{"formula": "Cs2AgCuBr6", "sg": "I4/mmm", "xc": "DFT-r2SCAN", "ΔE_f [eV atom⁻¹]": -1.22}
{"formula": "In2SnTe", "sg": "I-42d", "xc": "DFT-HSE06", "remark": "doubtful: it includes the strain energy of another functional's geometry", "ΔE_f [eV atom⁻¹]": -0.21}
{"formula": "rhombohedral Bi₂NiCu₂Ag₃", "sg": "R3m", "xc": "DFT (LDA)", "V/N [Å3/atom]": 17.1}
{"formula": "Mn5SeTe4", "sg": "I-4m2", "case": "on the lattice of Cd5SeTe4", "xc": "PBEsol+DMFT", "maximum dynamically screened moment of a d shell in the paramagnetic state [μ_B]": 4.856, "highest instantaneous on-site magnetic moment of the d electrons [μ_B]": 4.871}
{"formula": "hexagonal Mg₂SnF₆", "sg": "P6̄2m", "case": "uniaxial [0001] strain of -1%", "xc": "PBE0@PBE", "calculated minimum direct band gap [eV]": 6.104}
{"formula": "orthorhombic PbH₃BrClF", "sg": "Pnma", "case": "1 GPa", "xc": "SOGGA11", "effective mass of electrons [m0]": 2.19}
{"formula": "trigonal TiAu₂F₆", "sg": "P3̄1m", "xc": "PET-MAD-S 1.6+D3(BJ) (machine-learned potential)", "remark": "doubtful: the cell is unstable against strain in DFT", "G_H [GPa]": 11.07, "Hill-averaged Young's modulus [GPa]": 31.82, "single-crystal elastic constant C11 [GPa]": 89.55, "single-crystal elastic constant C12 [GPa]": 60.47, "single-crystal elastic constant C13 [GPa]": 83.14, "single-crystal elastic constant C33 [GPa]": 226.8}
{"formula": "monoclinic Sr₂CdPBi", "sg": "P2₁/m", "xc": "DFT-PBEsol", "ΔE_f [eV atom⁻¹]": -0.79}
{"formula": "Zr6In2N", "sg": "P4/mmm", "case": "+1% uniaxial strain along [110], other dimensions held", "xc": "DFT-r2SCAN", "density of electronic states g(E) within roughly 0.2 eV on either side of the Fermi level [states/eV per atom]": 0.940, "strain energy E_s [meV per atom]": 1.040, "axial stress under uniaxial loading (tensile positive) [GPa]": 1.759}
{"formula": "cubic Cu₃W", "sg": "Fm3̄m", "case": "(001) plane strained biaxially by -3.6%, remaining dimensions unchanged", "xc": "DFT-PBEsol", "density of electronic states g(E) within roughly 0.2 eV on either side of the Fermi level [states/eV per atom]": 0.539, "Fermi velocity averaged over the Fermi surface [10⁵ m/s]": 3.666, "strain energy E_s [meV per atom]": 49.50, "average in-plane stress (tensile positive) [GPa]": -18.89}
{"formula": "tetragonal In₄HgPd", "sg": "P4/mmm", "xc": "DFT-PBEsol", "ΔE_f [eV atom⁻¹]": -0.21}
{"formula": "triclinic Al₂SSeTe", "sg": "P1", "case": "ordered P1 structure with 52% unlike-atom pairs", "xc": "MS2", "remark": "doubtful: it includes the strain energy of another functional's geometry", "total energy with respect to the Cm-ordered phase [meV per atom]": -13.02}